Calculated properties

compound & space group & system & functional & remark & lattice thermal conductivity κ$_L$ at 200 K [W m-1 K-1] & lattice thermal conductivity κ$_L$ at 400 K [W m-1 K-1] & lattice thermal conductivity κ$_L$ at 600 K [W m-1 K-1] \\
\hline
MgO (magnesia) & - & lanthanum-on-magnesium substitution, charge +1, defect conc. 1E20 cm-3, w/o free-carrier scattering & PBEsol (partly with r2SCAN force constants) + T-matrix and Boltzmann transport & the same calculation in r2SCAN missed its lab check on dopants that give free carriers; the defect's scattering is probably a little low & 46.7 & 27.3 & 18.8 \\
GaAs (gallium(III) arsenide) & - & sodium-on-gallium substitution, charge -2, defect conc. 1E20 cm-3, w/o free-carrier scattering & r2SCAN + T-matrix and Boltzmann transport & this method missed its lab check on dopants that give free carriers; the defect's scattering is probably a little low & 26.0 & 15.7 & 11.3 \\
wurtzite ZnO & P63mc & Mg on Zn's site, neutral, 1e20 defects/cm³, averaged over directions & HSE06 (partly with r2SCAN force constants) + T-matrix and Boltzmann transport & the same calculation in r2SCAN missed its lab check & 81.4 & 34.4 & 20.9 \\
diamond (carbon) & - & silicon at an interstitial site, 1×10^20 uncharged defects per cm³, each with 2 unpaired electrons & r2SCAN + T-matrix and Boltzmann transport & this method missed its lab check; leaves out scattering by the defect's spin or reorientation & 1010 & 428 & 361 \\
AlAs (aluminum arsenide) & - & nickel at an interstitial site, N$_{defect}$ = 1E+20 cm-3, zero defect charge & HSE06 (partly with r2SCAN force constants) + T-matrix and Boltzmann transport & the same calculation in r2SCAN missed its lab check; rough, as an atom is too loosely held to be harmonic & 51.2 & 30.2 & 22.0 \\
4H-silicon carbide & P6$_3$mc, No. 186 & tungsten-on-silicon substitution, 4H polytype, quasi-cubic Si site, charge q = 0, spin moment 2 μ$_B$, defect density 1 × 10²⁰ cm⁻³, orientational average & HSE06 (partly with r2SCAN force constants) + T-matrix and Boltzmann transport & the same calculation in r2SCAN missed its lab check; leaves out scattering by the defect's spin or reorientation; from a small supercell, whose images affect the defect strongly & 181 & 115 & 86.0 \\
Ge (germanium) & - & substitutional gallium, charge -1, defect conc. 1E20 cm-3, w/o free-carrier scattering & PBEsol (partly with r2SCAN force constants) + T-matrix and Boltzmann transport & the same calculation in r2SCAN missed its lab check on dopants that give free carriers; the host's gap nearly or wholly closes in this functional & 73.0 & 34.4 & 21.7 \\
zinc-blende BP & F-43m & In on B's site, neutral, 1e20 defects/cm³ & r2SCAN + T-matrix and Boltzmann transport & this method missed its lab check & 192 & 109 & 81.6 \\